Calculated properties

We ran DFT (r2SCAN) on the Se_C defect in C (Fd-3m) (in the q = 0 charge state) (remark: such values missed their lab check) and found that its initial-state E_B(defective) − E_B(pristine) for C 1s, averaged over 3 atoms 1.8 Å from the defect center is -0.59 eV, its initial-state C 1s BE shift vs. pristine bulk (one atom, 1.9 Å from defect center) is 0.23 eV, its initial-state E_B(defective) − E_B(pristine) for C 1s, averaged over 3 atoms 2.4 Å from the defect center is 0.14 eV, its initial-state E_B(defective) − E_B(pristine) for C 1s, averaged over 6 atoms 2.6 Å from the defect center is 0.11 eV, its C 1s BE(defective) − BE(pristine), initial state only, 2-atom mean for the lower-valued of 2 kinds of site at 2.7 Å from the defect centre is 0.20 eV and its mean C 1s BE shift vs. defect-free bulk in the initial-state approximation (3 atoms 2.7 Å from the defect centre, higher-valued of 2 groups at this distance) is 0.35 eV.
We ran DFT (r2SCAN) on the C_Si–O_C pair in 4H-SiC (4H, q = 0, Si site (4 × C at 1.88–1.89 Å) + C site (4 × Si at 1.88–1.90 Å)) (remark: such values missed their lab check) and found that its initial-state C 1s BE shift vs. pristine bulk (one atom, 1.5 Å from defect center) is 1.68 eV, its C 1s BE(defective) − BE(pristine), initial state only, 2-atom mean for the lower-valued of 2 kinds of site at 2.1 Å from the defect centre is 0.47 eV, its initial-state C 1s core-level shift (CLS, binding-energy scale) from pristine bulk for one atom in the shell 2.1 Å from the defect center, higher in value of the shell's 2 site classes is 0.52 eV, its initial-state E_B(defective) − E_B(pristine) for C 1s, averaged over 2 atoms 3.8 Å from the defect center is 0.21 eV, its initial-state E_B(defective) − E_B(pristine) for C 1s, averaged over 2 atoms 4.1 Å from the defect center is 0.13 eV and its initial-state C 1s BE shift vs. pristine bulk (one atom, 4.3 Å from defect center) is -0.28 eV.